First-principles data

CuHg2AlTe4 in Pmn21 by r2SCAN+rVV10 => hole mass (along a) 0.52 m_e, hole mass (along b) 0.80 m_e, hole mass (along c) 1.1 m_e
monoclinic Ba1 Co1 Cr2 O8 in C2/m, monoclinic by r2SCAN+U => mean Bader basin volume (Ba) 23.9 Å³, mean Bader basin volume (Co) 8.8 Å³, mean Bader basin volume (Cr) 7.2 Å³, mean Bader basin volume (O) 16.4 Å³
monoclinic Au4 Mg1 Y1 in C2/m, monoclinic by r2SCAN => bulk modulus 103 GPa
monoclinic La2 O6 Pu1 Rb2 in C2/m, monoclinic by HSE06 => theoretical band gap 3.25 eV
rhombohedral ordered Ag₃In₀.₅Ga₀.₅ in R3̄, rhombohedral by r2SCAN => mean Bader charge (Ag) -0.12 e, mean Bader charge (In) 0.44 e, mean Bader charge (Ga) 0.28 e
cubic Ag6 Ca1 Y1 in Pm3̄, cubic by r2SCAN => colour CIELAB (L*) 84, colour CIELAB (a*) -4, colour CIELAB (b*) 9, colour CIELAB (C*) 10
tetragonal Co2 Fe1 Ti1 in P4/mmm, tetragonal by r2SCAN => interband ε2 (0.5 eV) 21, interband ε2 (0.75 eV) 16, interband ε2 (1 eV) 12, interband ε2 (1.25 eV) 14, interband ε2 (1.5 eV) 19, interband ε2 (2 eV) 28
monoclinic K2 Mn1 Se6 Zr2 in C2/m, monoclinic by r2SCAN+rVV10 => electron density of states mass 2.4 m_e, effective density of conduction states at 300 K 9.5e+19 per cm³, distance to the next conduction band of its spin 0.00 eV, hole mass 3.1 m_e, hole density of states mass 8.3 m_e, effective density of valence states at 300 K 6e+20 per cm³
triclinic Ag2 Cl8 Cs1 Ir1 in P1̄, triclinic by r2SCAN+rVV10 => resistivity times mean free path along worst axis 266 ×10⁻¹⁶ Ω m², spin polarisation of current -99 %
Ac2MnCrO6 in Cmmm by r2SCAN+U => volume 12.4 Å³ per atom
rhombohedral Gd1 O12 Tc3 in R3c, rhombohedral by r2SCAN => volume 21.6 Å³ per atom
tetragonal C1 Fe1 Ru2 Sc1 in P4/mmm, tetragonal by r2SCAN => largest spin moment within a sphere 2.37 μB
monoclinic Cu1 Fe1 O12 V4 in C2, monoclinic by r2SCAN+U => electron mass (at 5° from c) 4.8 m_e, electron mass (along b) 7.8 m_e, electron mass (at 5° from the normal to the bc plane) 25 m_e
monoclinic C₁₃H₁₇Cl₂NO in P2₁, monoclinic by r2SCAN+rVV10 => electrons per atom (filled shells, C 2p) 2.8, band centre from the valence band top (filled shells, C 2p) -4.52 eV, electrons per atom (filled shells, H 1s) 0.7, band centre from the valence band top (filled shells, H 1s) -5.05 eV, electrons per atom (filled shells, O 2p) 4.6, band centre from the valence band top (filled shells, O 2p) -3.28 eV
monoclinic Cs1 F3 Mn1 O3 P1 in P2₁, monoclinic by r2SCAN+U => distance to the next valence band of its spin 0.27 eV
orthorhombic Fe1 Ir1 Pt1 V1 in Pmmm, orthorhombic by r2SCAN => states at the Fermi level per eV per atom of its element (V 3d) 0.97, states at the Fermi level per eV per atom of its element (Fe 3d) 0.37, states at the Fermi level per eV per atom of its element (Ir 5d) 0.29, states at the Fermi level per eV per atom of its element (Pt 5d) 0.17
BaPd2Si in Cmcm by r2SCAN => plasma frequency 3.96 eV, rms Fermi velocity 5.82 ×10⁵ m/s, resistivity times mean free path 20.5 ×10⁻¹⁶ Ω m², lowest plasma frequency 1.29 eV, highest plasma frequency 4.85 eV, resistivity times mean free path along best axis 13.6 ×10⁻¹⁶ Ω m²
Ta2Rh2Pt in C2/m by r2SCAN => mean Bader charge (Ta) 1.34 e, mean Bader charge (Rh) -0.76 e, mean Bader charge (Pt) -1.15 e
orthorhombic Cs3 Na2 P3 Sn1 in Cmce, orthorhombic by r2SCAN+rVV10 => mean Bader basin volume (Cs) 39.2 Å³, mean Bader basin volume (Na) 9.9 Å³, mean Bader basin volume (Sn) 21.9 Å³, mean Bader basin volume (P) 40.0 Å³
monoclinic Ru1 Si2 Y2 in C2/m, monoclinic by r2SCAN => magnetisation 0.032 T, spin polarisation at Fermi level 45 %
orthorhombic Au3 Ca4 Si1 in Pmm2, orthorhombic by r2SCAN => theoretical band gap 0.00 eV
tetragonal ordered Hf₂Ge₀.₅Si₀.₅ in P4/mcc, tetragonal by r2SCAN => elastic constant (C11) 267 GPa, elastic constant (C12) 86.0 GPa, elastic constant (C13) 79.2 GPa, elastic constant (C33) 277 GPa, elastic constant (C44) 123 GPa, elastic constant (C66) 91.7 GPa
monoclinic Cl6 Co1 Pt1 in C2/c, monoclinic by r2SCAN+U+rVV10 => mean spins with what they induce (Co) 3 μB
monoclinic MnNbOF₅·4H₂O in P2₁, monoclinic by r2SCAN+U+rVV10 => electrons per atom (filled shells, Mn 3d) 5.1, band centre from the valence band top (filled shells, Mn 3d) -1.76 eV, electrons per atom (filled shells, Nb 4d) 2.3, band centre from the valence band top (filled shells, Nb 4d) -5.75 eV, electrons per atom (filled shells, O 2p) 5.0, band centre from the valence band top (filled shells, O 2p) -4.75 eV
monoclinic Er1 K3 Sc2 Te6 in C2/m, monoclinic by r2SCAN+rVV10 => volume 32.7 Å³ per atom
tetragonal Ga5 Ti4 V1 in P4/mmm, tetragonal by r2SCAN => net magnetic moment 0.00 μB per atom
monoclinic ordered Na₀.₅Li₀.₅ZnH₃ in C2/c, monoclinic by r2SCAN => electron density of states mass 0.53 m_e, effective density of conduction states at 300 K 9.5e+18 per cm³, distance to the next conduction band 1.42 eV, hole mass 1.6 m_e, hole density of states mass 3.8 m_e, effective density of valence states at 300 K 1.8e+20 per cm³
orthorhombic Co1 Ir2 Rh2 in Immm, orthorhombic by r2SCAN => nearest neighbours (Ir–Ir) 2.57 Å, nearest neighbours (Co–Rh) 2.64 Å
hexagonal Pt2 Sc4 Sn1 in P6₃/mmc, hexagonal by r2SCAN => mean interband ε2 from 800 to 2500 nm 44
La8Ga2Al in Immm by r2SCAN => states at the Fermi level per eV per atom of its element (La 5d) 1.04, states at the Fermi level per eV per atom of its element (La 4f) 0.14, states at the Fermi level per eV per atom of its element (Ga 4s) 0.041, states at the Fermi level per eV per atom of its element (Ga 4p) 0.39, states at the Fermi level per eV per atom of its element (Al 3p) 0.45
hexagonal Ga3 Ir1 Rh2 Ti3 in P6̄2m, hexagonal by r2SCAN => unscreened plasma energy of free electrons 2.68 eV, least unscreened plasma energy over polarisations 1.85 eV, lowest plasmon 13.78 eV, sunlight absorbed by an opaque piece 49 %, daylight through a 10 nm film 19 %, width of hyperbolic range 0.00 eV
Cs8Au5I in I-4 by r2SCAN => mean Bader charge (Cs) 0.72 e, mean Bader charge (Au) -0.98 e, mean Bader charge (I) -0.83 e